| compound | space group | functional | average distance between Si and its 8 nearest neighbours [Å] | average distance between Ge and its 8 nearest neighbours [Å] |
|---|---|---|---|---|
| ordered PtSi0.75Ge0.25 | Pm, no. 6 | DFT-PBEsol | 2.618 | 2.655 |